First-principles data

Formula & Symmetry & Case & Functional & Remark & IP [eV] \\
\hline
Hf$_2$ON$_2$ (100) surface & I4/mmm, No. 139 & terminated by Hf$_2$ON$_2$ over Hf$_2$ON$_2$, from the bulk band edges & r²SCAN & - & 5.04 \\
KAgF4 & I4/mcm & (001) surface, ending in half a plane of Ag over 2 F, from the bulk band edges & r²SCAN & - & 9.46 \\
C$_2$H$_{10}$Ga$_2$Ge$_4$N$_2$O$_{12}$ (-111) surface & P-1, No. 2 & terminated by Ga over O, from the bulk band edges & HSE & - & 8.83 \\
Cs$_2$RbFeC$_6$N$_6$ (10-1) surface & P2$_1$/c, No. 14 & terminated by N over C, N and N, from the bulk band edges & r²SCAN & - & 6.81 \\
barium dichromate (010) surface & C2/c, No. 15 & terminated by 2 O over 4 O, 2 O and 2 Cr, from the bulk band edges & r²SCAN & - & 8.87 \\
C$_4$H$_{14}$F$_2$N$_2$O$_{10}$P$_2$U$_2$ (10-2) surface & P-1, No. 2 & terminated by OF over 2 H, from the bulk band edges & r2SCAN+rVV10 & - & 7.25 \\
MgBa$_3$Sb$_2$O$_9$ (10-10) surface & P6$_3$/mmc, No. 194 & terminated by Ba$_2$O$_2$ (out of Ba$_2$Sb$_2$O$_2$) over 2 O, 2 Sb (out of Ba$_2$Sb$_2$O$_2$) and 4 O, from the bulk band edges & r²SCAN & - & 4.79 \\
potassium neodymium tungstate (11-1) surface & C2/m, No. 12 & terminated by O over O, from the bulk band edges & HSE & 4f levels left out & 8.21 \\
calcium magnesium pyrophosphate (100) surface & P-1, No. 2 & terminated by O over O, from the bulk band edges & r²SCAN & - & 8.46 \\
C$_3$H$_9$Cl$_3$MnN$_2$O$_2$ (100) surface & Pca2$_1$, No. 29 & terminated by H over H, from the bulk band edges & r2SCAN+U+rVV10 & - & 5.76 \\
Rb-In compound Rb$_2$In$_3$ & I4/mmm, No. 139 & (102) surface, terminated by RbIn$_2$ over Rb$_2$In$_2$, from the bulk band edges & HSE & - & 2.08 \\
Ca2ZrSnO6 & R3 & (11-20) surface, ending in O over O and O, from the bulk band edges & HSE & - & 7.47 \\
CdCuAgSiSe$_4$ (103) surface & I-4, No. 82 & terminated by Se over Si, from the bulk band edges & r²SCAN & - & 5.34 \\
Ba$_3$Bi$_2$P$_4$O$_{16}$ (100) surface & C2/c, No. 15 & terminated by half a layer of Ba over O, from the bulk band edges & HSE & - & 5.67 \\
barium magnesium osmium hydride BaMg$_2$OsH$_8$ & P4$_2$/mmc, No. 131 & (102) surface, terminated by half a layer of H over Ba, from the bulk band edges & r²SCAN & - & 4.57 \\
Ca3AsBr3 & Pm-3m, no. 221 & (3 1 0) facet, terminated by CaAs (out of CaAsBr), with a half layer of Ca2Br2, CaAs (out of CaAsBr) and Ca2Br2 beneath, from the bulk band edges & HSE & - & 4.97 \\
lithium tantalum oxide LiTa$_3$O$_8$ & C2/c, No. 15 & (22-1) surface, terminated by O over O, 2 O, O, O and LiTa$_3$, from the bulk band edges & r²SCAN & - & 8.01 \\
V$_4$OF$_{11}$ (010) surface & P1, No. 1 & terminated by 2 F over V$_2$OF, from the bulk band edges & r2SCAN+U & - & 7.55 \\
geikielite (magnesium metatitanate) & R-3, No. 148 & (10-14) surface, terminated by O over 2 O, from the bulk band edges & r²SCAN & - & 7.64 \\
lanthanum indate (21-30) surface & P6$_3$cm, No. 185 & terminated by In$_{0.5}$O (out of LaInO$_3$) over half a layer of O, LaIn$_{0.5}$O (out of LaInO), half a layer of O and LaInO$_3$, from the bulk band edges & r²SCAN & - & 5.75 \\
lithium bismuth palladium oxide Li$_8$Bi$_2$PdO$_{10}$ & C2/m, No. 12 & (010) surface, terminated by Li$_8$Bi$_2$PdO$_{10}$ over Li$_8$Bi$_2$PdO$_{10}$, from the bulk band edges & HSE & - & 6.19 \\
magnesium tantalate (100) surface & P4$_2$/mnm, No. 136 & terminated by 3 O over MgTa$_2$, from the bulk band edges & r²SCAN & - & 8.28 \\
magnesium cadmium telluride MgCd$_3$Te$_4$ & Amm2, No. 38 & (100) surface, terminated by MgCdTe$_2$ over Cd$_2$Te$_2$, from the bulk band edges & HSE & - & 5.84 \\
Ba2Si5N8 & Pmn21 & (010) surface, ending in Si over 2 N, from the bulk band edges & r²SCAN & - & 3.94 \\